DFT results

formula & space group & theory & result \\
\hline
FrFeF$_6$ & R-3m, rhombohedral & r²SCAN+U & average partial charge on francium by Bader partitioning 1.00 e; average partial charge on iron by Bader partitioning 2.31 e; average partial charge on fluorine by Bader partitioning -0.55 e \\
Sr$_3$Ag$_3$Al$_2$ & Pnma, orthorhombic & r2SCAN & average partial charge on strontium by Bader partitioning 1.32 e; average partial charge on silver by Bader partitioning -1.55 e; average partial charge on aluminum by Bader partitioning 0.35 e \\
CsCoTiSe$_3$ & P2$_1$/m, monoclinic & r²SCAN+rVV10 & average partial charge on cesium by Bader partitioning 0.79 e; average partial charge on cobalt by Bader partitioning 0.49 e; average partial charge on titanium by Bader partitioning 1.69 e; average partial charge on selenium by Bader partitioning -0.99 e \\
Rb4SrU3O12 & Im-3m & r2SCAN & average partial charge on rubidium by Bader partitioning 0.85 e; average partial charge on strontium by Bader partitioning 1.65 e; average partial charge on uranium by Bader partitioning 2.98 e; average partial charge on oxygen by Bader partitioning -1.17 e \\
La$_3$NiAu$_3$ & Imm2, orthorhombic & r2SCAN & average partial charge on lanthanum by Bader partitioning 1.50 e; average partial charge on nickel by Bader partitioning -0.56 e; average partial charge on gold by Bader partitioning -1.32 e \\
InSeBr & P2$_1$/c, monoclinic & r²SCAN+rVV10 & average partial charge on indium by Bader partitioning 1.29 e; average partial charge on selenium by Bader partitioning -0.70 e; average partial charge on bromine by Bader partitioning -0.60 e \\
ScPd$_2$Cu$_3$ & C2/c, monoclinic & r2SCAN & average partial charge on scandium by Bader partitioning 1.62 e; average partial charge on palladium by Bader partitioning -0.69 e; average partial charge on copper by Bader partitioning -0.08 e \\
Ti2Co2PdAl5 & P4/mbm & r2SCAN & average partial charge on titanium by Bader partitioning 1.32 e; average partial charge on cobalt by Bader partitioning -3.31 e; average partial charge on palladium by Bader partitioning -1.66 e; average partial charge on aluminum by Bader partitioning 1.13 e \\